Calculated properties

| formula | case | theory | remark | result |
|---|---|---|---|---|
| Cl-covered Cu(100) at a coverage of 7.9 Cl atoms/nm², starting from the clean surface | A = 1.01 nm² per surface cell | r²SCAN+rVV10 | - | mean Bader charge per added chlorine atom bonded to 4 Cu -0.54 e; average Cl-Cu distance for added Cl with 4 bonded Cu neighbors 2.424 Å |
| gas-phase dissociative electron attachment e⁻ + SnMe2(OH)2 → SnMe(OH)2⁻ + CH3 | - | B2GP-PLYP-D3(BJ)//ωB97X-D3(BJ) | not checked against measurements | reaction threshold energy from thermochemistry at 0 K 0.55 eV |
| gas-phase reaction SiH2Me2 → SiH2Me + Me | - | PBE0-D3(BJ) | - | ΔH_diss(298 K) of the bond 364.2 kJ mol⁻¹; ΔS of reaction at T = 298 K and p = 1 bar 166 J/(mol K) |
| AlN(0001) with 75% F coverage relative to the top-layer Al sites | Cl atom (in Cl3Si; bonded to Si; Cl-Si 2.04 Å) of reacted SiCl4 (split into Cl3Si (on F) and Cl (on Al)), coverage = 1.00/nm2 | r²SCAN ΔSCF on r²SCAN+rVV10 geometries | its lab check passed, but had no case like this; the slab has an unscreened polarization field; the slab's own field lowers the top's lines by roughly 0.55 eV against the substrate's; other products may be lower | Cl 2p3/2 XPS binding energy referred to the vacuum level of the surface before adsorption and calibrated to a single measured peak 207.09 eV |